## Cs2(N3)Cl (space group P4/mmm)
r2SCAN results
magnetic moment per atom: 0.00 μB per atom

## Zr2SiAsPo2 (space group P-4m2)
r2SCAN+rVV10 results
magnetic moment per atom: 0.00 μB per atom

## PbTeI6 (space group R-3)
rev-vdW-DF2 results
magnetic moment per atom: 0.00 μB per atom

## lanarkite-type Pb2MoO5
r2SCAN results
magnetic moment per atom: 0.00 μB per atom